Calculated properties

When WTa₅ [Cmmm, orthorhombic] is calculated with BLYP, the density of states within about 0.2 eV of the Fermi level is 1.150 states/eV per atom.
We ran DFT (LDA) on VMo2S5Se [P3m1] and found that its density of states within about 0.2 eV of the Fermi level is 0.373 states/eV per atom and its largest spin moment on one atom is 0.000 μB.
When ordered Ta₀.₅Nb₀.₅N [Pmma, orthorhombic] is calculated with hybrid DFT (HSE06), the density of states within about 0.2 eV of the Fermi level is 0.122 states/eV per atom.
We ran vdW-DF3-opt1 on Ti₂WHfC₄ [R3m, rhombohedral] and found that its density of states within about 0.2 eV of the Fermi level is 0.262 states/eV per atom.
When TiNbGa2As2 [P4mm] (on the lattice of TiNbSi2As2) is calculated with hybrid DFT (HSE06), the density of states within about 0.2 eV of the Fermi level is 0.362 states/eV per atom.
We ran optB88-vdW on AlAg₃ [Pm-3m, cubic] and found that its density of states within about 0.2 eV of the Fermi level is 0.309 states/eV per atom and its mean Fermi velocity is 11.43 10⁵ m/s.
When V₂Nb₂TiN₅ [P3m1, trigonal] is calculated with DFT (PBEsol), the density of states within about 0.2 eV of the Fermi level is 0.331 states/eV per atom, the shear modulus (Hill average) is 218.7 GPa, the Young's modulus (Hill average) is 536.4 GPa, the elastic constant C11 is 582.7 GPa, the elastic constant C12 is 202.8 GPa and the elastic constant C13 is 137.5 GPa.
When SnZn₂AuSr [I4mm, tetragonal] is calculated with DFT (r2SCAN), the density of states within about 0.2 eV of the Fermi level is 0.334 states/eV per atom, the Drude plasma energy (mean over directions) is 5.384 eV, the Drude plasma energy (in the basal plane) is 4.989 eV, the Drude plasma energy (along c) is 6.098 eV, the resistivity times mean free path, ρλ (mean over directions) is 15.72 10⁻¹⁶ Ω m² and the resistivity times mean free path, ρλ (in the basal plane) is 16.62 10⁻¹⁶ Ω m².
When SrPdPt2O6 [Cmmm] is calculated with optB88-vdW, the density of states within about 0.2 eV of the Fermi level is 0.166 states/eV per atom.
We ran DFT (PBEsol) on SnCu₄Ni [F-43m, cubic] and found that its density of states within about 0.2 eV of the Fermi level is 0.583 states/eV per atom.
When TiCu2Al2 [I4/mmm] is calculated with rev-vdW-DF2, the density of states within about 0.2 eV of the Fermi level is 0.435 states/eV per atom, the spin polarisation near the Fermi level is 11.99 % and the largest spin moment on one atom is 0.614 μB.
When AuPdTi [I4mm, tetragonal] is calculated with DFT (PBEsol), the density of states within about 0.2 eV of the Fermi level is 0.518 states/eV per atom, the mean Fermi velocity is 3.625 10⁵ m/s, the shear modulus (Hill average) is 51.66 GPa, the Young's modulus (Hill average) is 141.8 GPa, the elastic constant C11 is 210.0 GPa and the elastic constant C12 is 194.1 GPa.
We ran vdW-DF-cx on Pd₂LaMgLi [I-4m2, tetragonal] and found that its density of states within about 0.2 eV of the Fermi level is 0.483 states/eV per atom.
We ran MS-B86bl on V3Ni [Pm-3n] and found that its density of states within about 0.2 eV of the Fermi level is 1.391 states/eV per atom.
We ran SOGGA on VTi₃CN [Imm2, orthorhombic] and found that its density of states within about 0.2 eV of the Fermi level is 0.502 states/eV per atom.
When LaRuNiP2 [I-4m2] is calculated with DFT (LDA), the density of states within about 0.2 eV of the Fermi level is 0.813 states/eV per atom.
We ran hybrid DFT (HSE06) on MgPtIn [F-43m] and found that its density of states within about 0.2 eV of the Fermi level is 0.378 states/eV per atom, its mean Fermi velocity is 10.79 10⁵ m/s, its shear modulus (Hill average) is 22.14 GPa, its Young's modulus (Hill average) is 61.35 GPa, its elastic constant C11 is 122.6 GPa and its elastic constant C12 is 72.83 GPa.
We ran r2SCAN+rVV10 on CsKIn2Pb2 [P4mm] (+3.38% shear strain between [100] and [001]) (remark: doubtful) and found that its density of states within about 0.2 eV of the Fermi level is 0.175 states/eV per atom.
When HfPdCuSn [F-43m] is calculated with TM, the density of states within about 0.2 eV of the Fermi level is 0.336 states/eV per atom and the mean Fermi velocity is 6.922 10⁵ m/s.
When HfY₂N [Immm, orthorhombic] is calculated with v2-sregTM, the density of states within about 0.2 eV of the Fermi level is 0.749 states/eV per atom and the mean Fermi velocity is 2.762 10⁵ m/s.
When InAl2BSb4 [Amm2] is calculated with DFT (PBEsol), the density of states within about 0.2 eV of the Fermi level is 0.067 states/eV per atom, the shear modulus (Hill average) is 29.14 GPa, the Young's modulus (Hill average) is 74.27 GPa, the Poisson's ratio (Hill average) is 0.274, the Vickers hardness (empirical estimate) is 4.401 GPa and the longitudinal speed of sound in a polycrystal is 4.308 km/s.
When Mo₅Ti₃ [C2, monoclinic] is calculated with AM05, the density of states within about 0.2 eV of the Fermi level is 0.934 states/eV per atom.
When TaZr₂C₃ [Immm, orthorhombic] is calculated with HISS, the density of states within about 0.2 eV of the Fermi level is 0.175 states/eV per atom.
We ran DFT (PBEsol) on Sc₃Se₂S₂ [C2/m, monoclinic] and found that its density of states within about 0.2 eV of the Fermi level is 0.278 states/eV per atom.